1. Ir1 Pd1 Sn4 (P4/mmm, No. 123): r2SCAN R(450 nm) 55 %, R(550 nm) 56 %, R(633 nm) 54 %, R(650 nm) 54 %
2. Ag6 Ga1 Zn5 (Cmmm, No. 65): r2SCAN R(450 nm) 66 %, R(550 nm) 66 %, R(633 nm) 68 %, R(650 nm) 69 %
3. B3 Ba4 N6 Sr1 (Im3̄m, No. 229): r2SCAN R(450 nm) 13 %, R(550 nm) 9 %, R(633 nm) 10 %, R(650 nm) 11 %
4. Ga7 Mg2 Zn2 (C2/m, No. 12): r2SCAN R(450 nm) 82 %, R(550 nm) 82 %, R(633 nm) 82 %, R(650 nm) 82 %
5. Ca1 Sn6 Sr2 (C2/m, No. 12): r2SCAN R(450 nm) 57 %, R(550 nm) 59 %, R(633 nm) 58 %, R(650 nm) 58 %
6. Ca1 Ni2 Si1 (P6₃/mmc, No. 194): r2SCAN R(450 nm) 51 %, R(550 nm) 43 %, R(633 nm) 51 %, R(650 nm) 53 %
7. WPd12In3 (P4/mmm): r2SCAN R(450 nm) 60 %, R(550 nm) 61 %, R(633 nm) 66 %, R(650 nm) 67 %
8. krutaite (CuSe₂): r2SCAN R(450 nm) 41 %, R(550 nm) 34 %, R(633 nm) 24 %, R(650 nm) 22 %
9. K2 Li1 Sb2 Tl1 (Ibam, No. 72): r²SCAN+rVV10 R(450 nm) 31 %, R(550 nm) 30 %, R(633 nm) 36 %, R(650 nm) 36 %
10. Al1 Hf1 N1 Sc2 (P4/mmm, No. 123): r2SCAN R(450 nm) 56 %, R(550 nm) 56 %, R(633 nm) 50 %, R(650 nm) 49 %
11. Ag2 Hf1 Zn9 (R3̄m, No. 166): r2SCAN R(450 nm) 59 %, R(550 nm) 58 %, R(633 nm) 58 %, R(650 nm) 58 %
12. Hf2 In1 Zr1 (I4/mmm, No. 139): r2SCAN R(450 nm) 51 %, R(550 nm) 57 %, R(633 nm) 53 %, R(650 nm) 52 %
13. Nb5 Pt2 Ta4 (C2/m, No. 12): r2SCAN R(450 nm) 58 %, R(550 nm) 63 %, R(633 nm) 65 %, R(650 nm) 66 %
14. Fe3 Hf2 Pt1 (P6₃/mmc, No. 194): r2SCAN R(450 nm) 57 %, R(550 nm) 60 %, R(633 nm) 58 %, R(650 nm) 59 %
15. Rh1 Sc1 Zr1 (Cmcm, No. 63): r2SCAN R(450 nm) 48 %, R(550 nm) 56 %, R(633 nm) 59 %, R(650 nm) 60 %
16. Ir4 La2 Si3 Ta1 (P4̄m2, No. 115): r2SCAN R(450 nm) 45 %, R(550 nm) 41 %, R(633 nm) 42 %, R(650 nm) 43 %
17. Co6 Sc1 Si6 (P6/mmm, No. 191): r2SCAN R(450 nm) 43 %, R(550 nm) 34 %, R(633 nm) 42 %, R(650 nm) 47 %
18. ZrIrGa4 (Cmcm): r2SCAN R(450 nm) 57 %, R(550 nm) 57 %, R(633 nm) 57 %, R(650 nm) 57 %
19. Al5 Nb1 Rh4 (P4/mmm, No. 123): r2SCAN R(450 nm) 44 %, R(550 nm) 49 %, R(633 nm) 54 %, R(650 nm) 55 %
20. Ca1 Cu2 Sc1 (P4/mmm, No. 123): r2SCAN R(450 nm) 38 %, R(550 nm) 50 %, R(633 nm) 53 %, R(650 nm) 52 %
21. Au2 Mg1 Sc1 Zn2 (P3̄m1, No. 164): r2SCAN R(450 nm) 49 %, R(550 nm) 49 %, R(633 nm) 60 %, R(650 nm) 62 %
22. Mg2 Pd4 Sn3 (C2/m, No. 12): r2SCAN R(450 nm) 44 %, R(550 nm) 55 %, R(633 nm) 56 %, R(650 nm) 56 %
23. Au1 Ga1 Y2 (P2₁/m, No. 11): r2SCAN R(450 nm) 42 %, R(550 nm) 55 %, R(633 nm) 56 %, R(650 nm) 56 %
24. Cu2HgGeTe2Se2 (Fmm2): r²SCAN+rVV10 R(450 nm) 32 %, R(550 nm) 32 %, R(633 nm) 32 %, R(650 nm) 32 %